{"formula": "In3N2P", "sg": "Cc, #9", "case": "substitutional As impurity at the P site (As(P)), 1 in every 6 substituted", "xc": "PBEsol", "ΔE_sub [eV]": 0.24}
{"formula": "LaRh6In5", "sg": "Cmmm, #65", "case": "(0 1 0) facet, 6.8-Å-thick slab", "xc": "PBEsol", "work function φ [eV]": 4.54}
{"formula": "Ti4BiN2S", "sg": "P-6m2", "case": "(11-20) surface, 4.8 Å film", "xc": "WC", "calculated electronic band gap [eV]": 0.00}
{"formula": "WB4", "sg": "P63/mmc", "case": "neutral H interstitial, 40-atom cell", "xc": "LDA", "electronic density of states near the Fermi level (within about 0.4 eV) [states/eV per atom]": 0.097}
{"formula": "3R graphite (carbon)", "case": "P substitutional (P(C)), 1 in every 64 substituted", "xc": "r2SCAN+rVV10", "a-axis length [Å]": 2.467, "unit-cell edge length c [Å]": 10.31, "doped-site bond distance d_avg, averaged over the 3 nearest neighbours [Å]": 1.691, "ΔV_atom/V_atom [%]": 4.367}
{"formula": "CaLaGaS4", "sg": "P21/m, #11", "xc": "r2SCAN", "effective mass of electrons [mₑ]": 0.56}
{"formula": "LaPtPd4", "sg": "Cmmm, #65", "xc": "r2SCAN", "mean atomic volume [Å³ per atom]": 18.4}
{"formula": "Rh2Pt9Au", "sg": "P4/mmm", "xc": "LDA", "electronic density of states near the Fermi level (within about 0.4 eV) [states/eV per atom]": 1.539}
{"formula": "Fr2AsOF5", "sg": "I4mm, #107", "xc": "r2SCANh", "calculated widest band gap in the vicinity of the Fermi level [eV]": 4.914, "calculated energy gap between occupied and unoccupied states [eV]": 4.914}
{"formula": "Ge2C", "sg": "I-4m2, #119", "case": "(1 0 0) facet, 3.5-Å-thick slab", "xc": "PBEsol", "electronic density of states near the Fermi level (within about 0.2 eV) [states/eV per atom]": 0.396}
{"formula": "NaAg2Cl3", "sg": "I4/mmm", "xc": "HSE06", "mean atomic volume [Å³ per atom]": 22.2}
{"formula": "TaNb2SiC4", "sg": "P3m1, #156", "xc": "r2SCAN", "a-axis length [Å]": 3.296, "unit-cell edge length c [Å]": 11.22}
{"formula": "Ni3CuSn3", "sg": "Cm, #8", "case": "(0 1 0) facet, 10.1-Å-thick slab", "xc": "r2SCAN", "mean nearest-neighbour distance [Å]": 2.473, "slab thickness d between the centres of the outermost atoms [Å]": 8.425, "shortest interatomic distance [Å]": 2.370}
{"formula": "LaYAgCu", "case": "(110) film, roughly 8 angstroms thick", "xc": "HSE06", "calculated electronic band gap [eV]": 0.00}
{"formula": "PbSnS2", "sg": "P3m1", "case": "neutral S vacancy (next to 3 Pb), 36-atom cell, from the pure elements", "xc": "PET-MAD-S 1.6 (machine-learned potential)", "remark": "doubtful: it includes the strain energy of another functional's geometry", "E_form [eV]": 2.50}
{"formula": "TaRuCoZn", "sg": "F-43m", "case": "(110) surface, 16.9 Å film", "xc": "PBEsol", "work function φ [eV]": 4.71}